First-principles data

a free-standing (011) film of 8 cation layers cut from monoclinic (P21/c) ZrO2, with 1 × (O added as a peroxide) on each face per 38 Å² cell
functional: HSE06 on r2SCAN+rVV10 geometries
remark: not checked against measurements
specific surface energy (mean of both faces, relative to the crystal and free O2 at 0 K): 1.58 J/m²
relative energy ΔE taking the bulk m-phase (P21/c) and isolated O2 at 0 K as zero: 469.0 meV per cation
oxygen adsorption energy E_ads per adatom in the peroxo configuration, with respect to the clean film and O2 (exothermic if negative): 0.234 eV
absolute difference in E_vac between the top and bottom surfaces: 0.01 eV
ionization energy shift with respect to the bare film (referenced to the bulk band edge, average of both faces): 1.03 eV